Simulation summary

Crystal, Space group, Theory, a [Å], Lattice constant b [Å], Lattice parameter c [Å], Lattice angle β [°]
monoclinic K2Si2O5, Cc, rVV10, 16.350, 11.319, 9.967, 115.84